Computed values

formula & space group & case & functional & remark & work function φ [eV] & expt. \\
\hline
Mo3ZrHf2N6 (10-10) & #189 & thickness t = 8.8 Å & GGA-PBEsol & - & 4.07 & - \\
NbTi2C & - & (100) film, thickness ≈ 10 Å, indices referred to the ordered cell, Cr substituted for the outermost Ti & GGA-PBEsol & - & 4.64 & - \\
Rh & Fm-3m & (001) surface, 13.2 Å film & optB88-vdW & - & 5.43 & Rh (Fm-3m): work function = 5.03 eV (photoelectric) \\
FeRuTiGe (110) & #216 & thickness t = 4.2 Å & GGA-PBEsol & doubtful & 4.30 & - \\
NbNiGe & Pnma & (100) surface, 9.4 Å film & r2SCAN+rVV10 & - & 4.86 & - \\
Zn2AgBa (11-20) & #160 & thickness t = 11.2 Å & HSE & - & 2.94 & - \\
FeTaZr2 (110) & #99 & thickness t = 6.6 Å & r²SCAN & - & 4.00 & - \\
AlNi5 (001) & #59 & thickness t = 9.9 Å & HSEsol & doubtful & 4.08 & - \\
VIrGa & P-62m & (10-10) surface, 18.6 Å film & GGA-PBEsol & - & 4.69 & - \\
CoZr4 (010) & #72 & thickness t = 18.9 Å & r²SCAN & - & 3.47 & - \\
Au3Y2La3 & - & (001) film, thickness ≈ 11 Å, indices referred to the ordered cell, Gd substituted for the outermost Y & GGA-PBEsol & - & 2.78 & - \\
Ni5Pd7 (100) & #12 & thickness t = 10.9 Å & SOGGA & - & 4.99 & - \\
Hf3TiIn & Cmcm & (110) surface, 8.1 Å film & vdW-DF3-opt2 & - & 4.10 & - \\
Au6Ca2Sb (10-10) & #164 & thickness t = 16.5 Å & r2SCAN+rVV10 & - & 3.91 & - \\
SrBa (111) & #227 & thickness t = 11.0 Å & r2SCAN+SOC & - & 2.50 & - \\
Ga6CrLa2 (110) & #225 & thickness t = 9.4 Å & GGA-PBEsol & not the ground state & 3.97 & - \\
Ni8Cu & I4/mmm & (110) surface, 20.8 Å film & GGA-PBEsol & - & 5.06 & - \\
CoNbHfSi2 (010) & #12 & thickness t = 5.7 Å & GGA-PBEsol & - & 4.40 & - \\
TaSiC2 (010) & #8 & thickness t = 6.5 Å & GGA-PBEsol & - & 4.19 & - \\
Sn2Al2Ba3 & - & (100) film, roughly 11 angstroms thick & r²SCAN & - & 3.17 & - \\
Sn2Au3Pd2 (100) & #12 & thickness t = 13.8 Å & GGA-PBEsol & - & 4.69 & - \\
CuLa3 (100) & #62 & thickness t = 10.5 Å & r2SCAN+SOC & - & 2.94 & - \\
MoZrN2 (010) & #62 & thickness t = 7.6 Å & vdW-DF3-opt2 & - & 4.04 & - \\
rutile-type ruthenium oxide (100) & - & thickness t = 11.2 Å & r²SCAN & - & 5.82 & RuO2 (P42/mnm): work function = 4.95 eV (uniformly oxidised above 600 C) \\